{"compound": "h-BN-like Al0.67Sc0.33N with 16.7% La substitution on the cation sublattice, layers constrained to be planar", "system": "in-plane lattice fixed to that of wurtzite (0001) at -1% biaxial strain, one Al24Sc16La8N48 special quasirandom structure", "method": "r2SCAN meta-GGA", "remark": "not checked against measurements", "energy relative to the wurtzite film [meV per formula unit]": 297.0}
{"compound": "h-BN-like ZnO with 16.7% Mg substitution on the cation sublattice, layers constrained to be planar", "system": "in-plane lattice fixed to that of wurtzite (0001) at 0% biaxial strain, one Zn40Mg8O48 special quasirandom structure", "method": "r2SCAN+rVV10", "remark": "not checked against measurements", "energy relative to the wurtzite film [meV per formula unit]": 225.6}
{"compound": "h-BN-like AlN with 8.33% In substitution on the cation sublattice, layers constrained to be planar", "system": "in-plane lattice fixed to that of wurtzite (0001) at -2% biaxial strain, one Al44In4N48 special quasirandom structure", "method": "DFT (PBEsol)", "remark": "not checked against measurements", "energy relative to the wurtzite film [meV per formula unit]": 602.1}
{"compound": "h-BN-like GaN with 33.3% In substitution on the cation sublattice, layers constrained to be planar", "system": "in-plane lattice fixed to that of wurtzite (0001) at +1% biaxial strain, one Ga32In16N48 special quasirandom structure", "method": "HSE06 on r2SCAN+rVV10 geometries", "remark": "not checked against measurements", "energy relative to the wurtzite film [meV per formula unit]": 476.0}
{"compound": "(Zn, Si) co-doped layered hexagonal AlN with 8.33% Zn and 8.33% Si on the cation sites, layers held flat", "system": "in-plane lattice fixed to that of wurtzite (0001) at -1% biaxial strain, one Al40Zn4Si4N48 special quasirandom structure", "method": "r2SCAN+rVV10", "remark": "not checked against measurements", "energy relative to the wurtzite film [meV per formula unit]": 532.0}
{"compound": "layered hexagonal (held flat) AlN with Sc on 16.7% of the cation sites", "system": "clamped to the wurtzite phase's (0001) plane at -3% biaxial strain, one quasi-random Al40Sc8N48 cell", "method": "DFT (PBEsol)", "remark": "not checked against measurements", "energy relative to the wurtzite film [meV per formula unit]": 540.7}
{"compound": "h-BN-like GaN with 16.7% Gd substitution on the cation sublattice, layers constrained to be planar", "system": "in-plane lattice fixed to that of wurtzite (0001) at +3% biaxial strain, one Ga40Gd8N48 special quasirandom structure", "method": "r2SCAN meta-GGA", "remark": "not checked against measurements", "energy relative to the wurtzite film [meV per formula unit]": 340.2}
{"compound": "h-BN-like GaN with 16.7% Lu substitution on the cation sublattice, layers constrained to be planar", "system": "in-plane lattice fixed to that of wurtzite (0001) at -1% biaxial strain, one Ga40Lu8N48 special quasirandom structure", "method": "DFT-LDA", "remark": "not checked against measurements", "energy relative to the wurtzite film [meV per formula unit]": 507.0}
{"compound": "h-BN-like AlN with 41.7% Sc substitution on the cation sublattice, layers constrained to be planar", "system": "in-plane lattice fixed to that of wurtzite (0001) at 0% biaxial strain, one Al28Sc20N48 special quasirandom structure", "method": "HSE06 on r2SCAN+rVV10 geometries", "remark": "not checked against measurements", "energy relative to the wurtzite film [meV per formula unit]": 169.1}
{"compound": "h-BN-like Al0.67Sc0.33N with 16.7% B substitution on the cation sublattice, layers constrained to be planar", "system": "in-plane lattice fixed to that of wurtzite (0001) at +1% biaxial strain, one Al24Sc16B8N48 special quasirandom structure", "method": "r2SCAN+rVV10", "remark": "not checked against measurements", "energy relative to the wurtzite film [meV per formula unit]": 179.3}
{"compound": "layered hexagonal GaN with buckling suppressed by constraint", "system": "film constrained in plane to the (0001) net of the wurtzite phase, equibiaxial strain -3%", "method": "DFT-LDA", "remark": "not checked against measurements", "energy relative to the wurtzite film [meV per formula unit]": 717.5}
{"compound": "h-BN-like AlN with 16.7% Y substitution on the cation sublattice, layers constrained to be planar", "system": "in-plane lattice fixed to that of wurtzite (0001) at 0% biaxial strain, one Al40Y8N48 special quasirandom structure", "method": "r2SCAN+rVV10", "remark": "not checked against measurements", "energy relative to the wurtzite film [meV per formula unit]": 399.2}
{"compound": "h-BN-like AlN with 33.3% Sc substitution on the cation sublattice, layers constrained to be planar", "system": "in-plane lattice fixed to that of wurtzite (0001) at +2% biaxial strain, one Al32Sc16N48 special quasirandom structure", "method": "DFT-LDA", "remark": "not checked against measurements", "energy relative to the wurtzite film [meV per formula unit]": 66.3}
{"compound": "(Mg, Ta) co-doped layered hexagonal AlN with 16.7% Mg and 8.33% Ta on the cation sites, layers held flat", "system": "in-plane lattice fixed to that of wurtzite (0001) at -1% biaxial strain, one Al36Mg8Ta4N48 special quasirandom structure", "method": "DFT-LDA", "remark": "not checked against measurements", "energy relative to the wurtzite film [meV per formula unit]": 359.5}
{"compound": "layered hexagonal (held flat) AlN with Gd on 33.3% of the cation sites", "system": "clamped to the wurtzite phase's (0001) plane at -2% biaxial strain, one quasi-random Al32Gd16N48 cell", "method": "HSE06 on r2SCAN+rVV10 geometries", "remark": "not checked against measurements", "energy relative to the wurtzite film [meV per formula unit]": 460.6}
{"compound": "layered hexagonal AlN with buckling suppressed by constraint", "system": "film constrained in plane to the (0001) net of the wurtzite phase, equibiaxial strain -2%", "method": "r2SCAN+rVV10", "remark": "not checked against measurements", "energy relative to the wurtzite film [meV per formula unit]": 609.6}
{"compound": "layered hexagonal (held flat) ZnO", "system": "clamped to the wurtzite phase's (0001) plane at -3% biaxial strain", "method": "DFT (PBEsol)", "remark": "not checked against measurements", "energy relative to the wurtzite film [meV per formula unit]": 442.9}
{"compound": "layered hexagonal (held flat) GaN with B on 8.33% of the cation sites", "system": "clamped to the wurtzite phase's (0001) plane at -2% biaxial strain, one quasi-random Ga44B4N48 cell", "method": "r2SCAN+rVV10", "remark": "not checked against measurements", "energy relative to the wurtzite film [meV per formula unit]": 554.9}
{"compound": "h-BN-like GaN with 16.7% Sc substitution on the cation sublattice, layers constrained to be planar", "system": "in-plane lattice fixed to that of wurtzite (0001) at +3% biaxial strain, one Ga40Sc8N48 special quasirandom structure", "method": "HSE06 on r2SCAN+rVV10 geometries", "remark": "not checked against measurements", "energy relative to the wurtzite film [meV per formula unit]": 311.8}
{"compound": "h-BN-like GaN with 16.7% Y substitution on the cation sublattice, layers constrained to be planar", "system": "in-plane lattice fixed to that of wurtzite (0001) at +1% biaxial strain, one Ga40Y8N48 special quasirandom structure", "method": "r2SCAN meta-GGA", "remark": "not checked against measurements", "energy relative to the wurtzite film [meV per formula unit]": 400.1}
{"compound": "h-BN-like Al0.75Sc0.25N with 16.7% Ga substitution on the cation sublattice, layers constrained to be planar", "system": "in-plane lattice fixed to that of wurtzite (0001) at +2% biaxial strain, one Al28Sc12Ga8N48 special quasirandom structure", "method": "r2SCAN+rVV10", "remark": "not checked against measurements", "energy relative to the wurtzite film [meV per formula unit]": 206.4}
{"compound": "layered hexagonal (held flat) GaN with La on 8.33% of the cation sites", "system": "clamped to the wurtzite phase's (0001) plane at +3% biaxial strain, one quasi-random Ga44La4N48 cell", "method": "r2SCAN meta-GGA", "remark": "not checked against measurements", "energy relative to the wurtzite film [meV per formula unit]": 392.5}
{"compound": "(Mg, Ta) co-doped layered hexagonal AlN with 25% Mg and 12.5% Ta on the cation sites, layers held flat", "system": "in-plane lattice fixed to that of wurtzite (0001) at 0% biaxial strain, one Al30Mg12Ta6N48 special quasirandom structure", "method": "r2SCAN+rVV10", "remark": "not checked against measurements", "energy relative to the wurtzite film [meV per formula unit]": 225.8}
{"compound": "h-BN-like Al0.67Sc0.33N with 8.33% Y substitution on the cation sublattice, layers constrained to be planar", "system": "in-plane lattice fixed to that of wurtzite (0001) at +1% biaxial strain, one Al28Sc16Y4N48 special quasirandom structure", "method": "r2SCAN+rVV10", "remark": "not checked against measurements", "energy relative to the wurtzite film [meV per formula unit]": 166.4}
{"compound": "h-BN-like AlN with 16.7% Gd substitution on the cation sublattice, layers constrained to be planar", "system": "in-plane lattice fixed to that of wurtzite (0001) at 0% biaxial strain, one Al40Gd8N48 special quasirandom structure", "method": "r2SCAN meta-GGA", "remark": "not checked against measurements", "energy relative to the wurtzite film [meV per formula unit]": 430.1}
{"compound": "h-BN-like AlN with 25% Sc substitution on the cation sublattice, layers constrained to be planar", "system": "in-plane lattice fixed to that of wurtzite (0001) at +3% biaxial strain, one Al36Sc12N48 special quasirandom structure", "method": "DFT (PBEsol)", "remark": "not checked against measurements", "energy relative to the wurtzite film [meV per formula unit]": 68.4}
{"compound": "h-BN-like AlN with 16.7% La substitution on the cation sublattice, layers constrained to be planar", "system": "in-plane lattice fixed to that of wurtzite (0001) at +1% biaxial strain, one Al40La8N48 special quasirandom structure", "method": "HSE06 on r2SCAN+rVV10 geometries", "remark": "not checked against measurements", "energy relative to the wurtzite film [meV per formula unit]": 397.9}
{"compound": "h-BN-like AlN with 8.33% La substitution on the cation sublattice, layers constrained to be planar", "system": "in-plane lattice fixed to that of wurtzite (0001) at +1% biaxial strain, one Al44La4N48 special quasirandom structure", "method": "DFT (PBEsol)", "remark": "not checked against measurements", "energy relative to the wurtzite film [meV per formula unit]": 344.2}
{"compound": "h-BN-like Al0.75Sc0.25N with 8.33% Ga substitution on the cation sublattice, layers constrained to be planar", "system": "in-plane lattice fixed to that of wurtzite (0001) at 0% biaxial strain, one Al32Sc12Ga4N48 special quasirandom structure", "method": "r2SCAN meta-GGA", "remark": "not checked against measurements", "energy relative to the wurtzite film [meV per formula unit]": 315.9}
{"compound": "layered hexagonal (held flat) GaN with Y on 8.33% of the cation sites", "system": "clamped to the wurtzite phase's (0001) plane at +3% biaxial strain, one quasi-random Ga44Y4N48 cell", "method": "r2SCAN meta-GGA", "remark": "not checked against measurements", "energy relative to the wurtzite film [meV per formula unit]": 376.9}
{"compound": "h-BN-like Al0.75Sc0.25N with 16.7% Y substitution on the cation sublattice, layers constrained to be planar", "system": "in-plane lattice fixed to that of wurtzite (0001) at +1% biaxial strain, one Al28Sc12Y8N48 special quasirandom structure", "method": "r2SCAN meta-GGA", "remark": "not checked against measurements", "energy relative to the wurtzite film [meV per formula unit]": 194.8}
{"compound": "h-BN-like AlN with 16.7% In substitution on the cation sublattice, layers constrained to be planar", "system": "in-plane lattice fixed to that of wurtzite (0001) at +3% biaxial strain, one Al40In8N48 special quasirandom structure", "method": "r2SCAN+rVV10", "remark": "not checked against measurements", "energy relative to the wurtzite film [meV per formula unit]": 302.4}